{"formula": "amorphous InGaZnO4 (cooled at 3 K/ps)", "case": "O atom (bonded to 3 In and 1 Ga; 2.72 Å from the defect) at an O vacancy holding one H (charge -1; as H on metal; the missing O was bonded to 1 In, 1 Ga and 2 Zn; nearest metals Ga at 1.2 Å, Ga at 1.7 Å, Ga at 2.8 Å, Zn at 3.0 Å and In at 3.3 Å)", "xc": "LAK on r2SCAN geometries", "remark": "such values missed their lab check; a learned potential made the glass; it may ionize in a larger cell; metals trap two of the electrons, and in HSE06 such forms are almost never as stable as charge +1; the sign means little, as η is near 1", "¹⁷O quadrupolar coupling constant C_Q [MHz]": -1.82}